Computed values

crystal, space group, functional, remark, formation energy [eV/atom], lab value
monoclinic In3TlCu4Te8, "C2, #5", SOGGA, doubtful: it includes the strain energy of another functional's geometry, -0.14, -
In4BiSb3, I4mm, MACE-MPA-0 (machine-learned potential), -, -0.01, -
orthorhombic In3Hf2Mg, "Cmmm, #65", r2SCAN meta-GGA, -, -0.25, -
ZrIrP, Pnma, r2SCAN meta-GGA, -, -1.26, -
Cs3TcO4, I-42m, MACE-MPA-0 (machine-learned potential), -, -1.64, -
orthorhombic Ni6Sc5Mg, "Immm, #71", r2SCAN meta-GGA, -, -0.43, -
rhombohedral InSbO3, "R-3, #148", r2SCAN meta-GGA, doubtful: it includes the strain energy of another functional's geometry, -1.63, -
monoclinic YAlO3, "C2/m, #12", DFT (PBEsol), -, -3.31, "YAlO3 (perovskite, Pnma): formation enthalpy -1813.4 kJ/mol (298 K)"